First-principles data

r²SCAN predicts that an ordered alloy formed by replacing 1 out of every 8 P atoms with N in indium monophosphide (InP) (No. 216) (neutral In8P7N cell of symmetry F-43m, in shear on (111) along [11-2], other stresses relaxed) has a distance between the In-P neighbours that the load stretches most (at 0% shear strain) of 2.583 Å, a distance between the In-P neighbours that the load stretches most (at 1.4% shear strain) of 2.585 Å, a distance between the In-P neighbours that the load stretches most (at 3.5% shear strain) of 2.590 Å, a distance between the In-P neighbours that the load stretches most (at 7% shear strain) of 2.598 Å, a distance between the In-P neighbours that the load stretches most (at 10.5% shear strain) of 2.609 Å and a distance between the In-P neighbours that the load stretches most (at 14% shear strain) of 2.622 Å.